Computed values

We ran r²SCAN+rVV10 on the reaction [C5H14NSi]* + HfCl4 → Cl* + [C5H14NSi]HfCl3* at a full inhibitor layer of (dimethylamino)trimethylsilane (bound by SiMe3(NMe2) → SiC5H14N* + ½ H2; 2.0 per nm²) on Mo (110), bare (1.54 nm² of surface per supercell) and found that its Bader charge of the reacting Mo atom at the transition state is 0.10 e, its Bader charge of the reacting N atom at the transition state is -1.45 e, its Bader charge of the reacting Hf atom at the transition state is 2.36 e and its Bader charge of the reacting Cl atom at the transition state is -0.73 e.